Computed values

## an isolated pair of neutral Ta and Hg atoms, lowest electronic state found, relative to the separate atoms
scalar-relativistic CCSD(T) results
remark: not checked against measurements
two-body interaction energy at 0.9 Å separation: 522.5 eV
two-body interaction energy at 1 Å separation: 321.1 eV
two-body interaction energy at 1.1 Å separation: 202.3 eV

## 4.0 nm⁻² HF adsorbed on β-Si3N4(0001) with 6.0 nm⁻² OH and 6.0 nm⁻² NH, 1.50 nm² cell
r2SCAN+rVV10 results
remark: a rebuilt layer, which a real surface needn't reach; the starting surface has a lower form
average Bader charge, before surface modification, on surface N atoms that receive 1 added H: -2.40 e
mean net atomic charge (Bader) after modification, surface N with 1 added H neighbors: -1.99 e
average initial length of the N–Si back bonds left unbroken by the modification, for surface N atoms that bond to 1 added H: 1.716 Å
final mean length of surviving N–Si back bonds at surface N coordinated by 1 added H: 1.715 Å

## amorphous In-Ga-O with In:Ga = 2:1, nearest metal to an H on metal at interstitial H (charge -1)
LAK on r2SCAN geometries results
remark: such values missed their lab check; a learned potential made the glass; some sites aren't minima in HSE06; some sites include a lasting rearrangement of the glass; most sites probably have a lower form
mean absolute ⁷¹Ga NQCC (C_Q) across 11 sites where that atom is Ga: 17.1 MHz
lowest absolute value of e²qQ/h (C_Q) for ⁷¹Ga among 11 such sites occupied by gallium: 7.3 MHz
⁷¹Ga nuclear quadrupole coupling constant C_Q (largest absolute value, 11 sites with Ga in that position): 29.2 MHz
1σ site-to-site scatter of the unsigned ⁷¹Ga quadrupole coupling C_Q (e²qQ/h) for 11 sites where the atom in question is Ga: 7.8 MHz
mean ⁷¹Ga NQCC magnitude C_Q, averaged over the 5 sites bonded to 3 O and 1 H: 21.2 MHz
mean ⁷¹Ga NQCC magnitude C_Q, averaged over the 5 sites bonded to 4 O and 1 H: 14.0 MHz

## the first transition state in the aqueous oxidation of the Si-Si bond of SiHF2-SiH3 (a cluster model of silicon) by ClO⁻, 3 further explicit waters, etchant at 1 mol/L, multistep oxidation; at this point: Si-O forms
B3LYP-D4/C-PCM results
remark: the vibrations don't confirm a saddle
distance between the central Si and the leaving Si: 2.336 Å
bond-forming Si–O distance: 2.518 Å
∠(forming bond, bond to LG): 78 deg

## amorphous Ga-Zn-O with Ga:Zn = 5:1, O atom (bonded to 3 Ga at 1.86 to 1.96 Å) (the 2nd highest in coupling of 3 such), defect-free, quenched sample 8
r2SCAN with semicore states results
remark: such values missed their lab check; a learned potential made the glass
¹⁷O NMR quadrupolar coupling parameter C_Q: 5.94 MHz

## amorphous In-Ga-O with In:Ga = 1:2, Ga atom (bonded to 4 O; 3.53 Å from the defect) at an O vacancy holding one H (charge +1; as H on metal; the missing O was bonded to 2 In and 1 Ga; nearest metals Ga at 1.9 Å, In at 2.7 Å, Ga at 3.0 Å, Ga at 3.2 Å and In at 3.2 Å)
HSE06 on r2SCAN geometries results
remark: such values missed their lab check; a learned potential made the glass
⁷¹Ga quadrupolar coupling constant C_Q: 20.1 MHz

## low-cristobalite SiO2 (101) facet carrying trimethylsilyloxy groups at 2.4/nm² and OH at 2.4/nm², C atom (in a molecule with no bond to the surface; bonded to 3 H and C; one of 4 alike) of intact adsorbed Hf(NEtMe)4, coverage 0.61 per nm²
HSE06 ΔSCF on r2SCAN+rVV10 geometries results
remark: its lab check passed, but had no case like this; one of several forms of this termination
C 1s core-level binding energy (CLBE, from the surface's pre-adsorption vacuum level, aligned to one measured peak): 289.33 eV

## dissociation of adsorbed RuCl3 into adsorbed RuCl2 and Cl on the Al/Ru-terminated RuAl(110) surface
r2SCAN+rVV10//rev-vdW-DF2 results
remark: the same calculation in rev-vdW-DF2 missed its lab check; the slab's lower magnetic state isn't used
intrinsic activation energy of the surface step, from the adsorbed reactant: 0.17 eV